According to HSE06 on r2SCAN geometries, BaF2 [Fm-3m] (fluorite-type structure, in tension along [110], other stresses relaxed) (remark: past the first instability in r2SCAN; on a coarse k-mesh that may miss the band edges) has a band gap (at r2SCAN's highest stress) of 7.79 eV.

According to DFT-r2SCAN, BeO [No. 186] (B4 structure, fully relaxed (pure) shear in the (0001)[2-1-10] system) (remark: on a k-mesh that may miss the band edges) has a calculated band gap (at 0% shear strain) of 8.53 eV, a calculated band gap (at 1.4% shear strain) of 8.50 eV, a calculated band gap (at 3.5% shear strain) of 8.43 eV, a calculated band gap (at 7% shear strain) of 8.28 eV, a calculated band gap (at 10.5% shear strain) of 8.12 eV and a calculated band gap (at 14% shear strain) of 7.96 eV.

According to HSE06 on r2SCAN geometries, ZrBaO₃ [No. 221] (cubic perovskite, uniaxial tensile stress along [100], all other stress components zero) (remark: past the first instability in r2SCAN; on a coarse k-mesh that may miss the band edges) has a band gap (at r2SCAN's highest stress) of 4.10 eV.

According to DFT-r2SCAN, an ordered substitutional alloy with Be occupying 1/8 of the Al sites in AlN [No. 186] (WZ structure, P3m1 Al₇BeN₈ cell, charge state q = 0, tension ∥ [0001], other σij = 0) (remark: the cell distorts with no load, and only one orientation of that was followed; on a coarse k-mesh that may miss the band edges) has a band gap (from the highest filled to the lowest empty level, so zero if the guest adds carriers, at r2SCAN's highest stress) of 0.26 eV.